Computed values

When the (F_i–H_i) defect complex in cubic In2O3 (charge +1, spin 1/2, about C1 symmetry, nucleus: H with 1 O at 0.98 Å, part of the defect, 7.64 Å from the atom with the most spin) is calculated with PBEsol on HSE06 geometries (remark: the defect's images may have set the spin's place), the isotropic ¹H hyperfine coupling a is -0.03 MHz, the axial ¹H hyperfine coupling b (A∥ = a + 2b) is 0.39 MHz and the net spin on the atom (in its Voronoi cell) is 0.000 electrons.
We ran HSE06 on the (Y_Hf–H_i) defect complex in zircon-type HfSiO4 (charge +1, spin 1/2, about C1 symmetry, nucleus: H with 1 O at 0.99 Å and 1 Y at 2.62 Å, part of the defect, 2.61 Å from the atom with the most spin) and found that its isotropic ¹H hyperfine coupling a is 0.06 MHz, its axial ¹H hyperfine coupling b (A∥ = a + 2b) is 2.81 MHz and its net spin on the atom (in its Voronoi cell) is 0.001 electrons.
When the (Sc_Hf–H_i) defect complex in monoclinic HfO2 (charge -1, spin 1/2, about C1 symmetry, nucleus: H with 1 O at 0.99 Å, 1 Hf at 2.35 Å and 1 Sc at 2.38 Å, part of the defect, 2.35 Å from the atom with the most spin) is calculated with PBEsol on HSE06 geometries (remark: this charge is never the stable one), the isotropic ¹H hyperfine coupling a is 0.63 MHz, the axial ¹H hyperfine coupling b (A∥ = a + 2b) is 9.52 MHz and the net spin on the atom (in its Voronoi cell) is 0.152 electrons.
We ran HSE06 on Li on Ga's site next to interstitial H in wurtzite GaN [P63mc] (charge +1, spin 1, about Cs symmetry, nucleus: H with 1 N at 1.02 Å, part of the defect, 2.79 Å from the atom with the most spin) and found that its isotropic ¹H hyperfine coupling a is 0.69 MHz, its axial ¹H hyperfine coupling b (A∥ = a + 2b) is 1.59 MHz and its net spin on the atom (in its Voronoi cell) is 0.006 electrons.
We ran r2SCAN on HSE06 geometries on the (Ga_As–H_i) defect complex in zinc blende GaAs (charge 0, spin 1/2, about Cs symmetry, nucleus: H with 2 Ga at 1.66 to 1.69 Å, part of the defect, 1.69 Å from the atom with the most spin) and found that its isotropic ¹H hyperfine coupling a is -6.57 MHz, its axial ¹H hyperfine coupling b (A∥ = a + 2b) is 3.55 MHz and its net spin on the atom (in its Voronoi cell) is 0.042 electrons.
We ran HSE06 on Mg on Zr's site next to interstitial H in monoclinic ZrO2 [P21/c] (charge 0, spin 1/2, about C1 symmetry, nucleus: H with 1 O at 0.99 Å, 1 Mg at 2.12 Å and 1 Zr at 2.50 Å, part of the defect, 2.94 Å from the atom with the most spin) (remark: this charge is never the stable one) and found that its isotropic ¹H hyperfine coupling a is -0.55 MHz, its axial ¹H hyperfine coupling b (A∥ = a + 2b) is 2.44 MHz and its net spin on the atom (in its Voronoi cell) is 0.000 electrons.
When the (Y_Zr–H_i) defect complex in ordered Hf0.5Zr0.5O2 [No. 7] (polar orthorhombic phase, Hf and Zr in alternate (001) planes, charge +1, spin 1/2, about C1 symmetry, nucleus: H with 1 O at 0.97 Å, 1 Hf at 2.43 Å, 1 Zr at 2.43 Å and 1 Y at 2.74 Å, part of the defect, 2.96 Å from the atom with the most spin) is calculated with HSE06 (remark: a lower, rearranged state exists), the isotropic ¹H hyperfine coupling a is 0.00 MHz, the axial ¹H hyperfine coupling b (A∥ = a + 2b) is 2.42 MHz and the net spin on the atom (in its Voronoi cell) is -0.002 electrons.
When the (La_Zr–H_i) defect complex in zircon (ZrSiO4) (charge +1, spin 1/2, about C1 symmetry, nucleus: H with 1 O at 0.99 Å, part of the defect, 5.44 Å from the atom with the most spin) is calculated with HSE06 (remark: this charge is never the stable one), the isotropic ¹H hyperfine coupling a is -0.03 MHz, the axial ¹H hyperfine coupling b (A∥ = a + 2b) is 0.46 MHz and the net spin on the atom (in its Voronoi cell) is 0.000 electrons.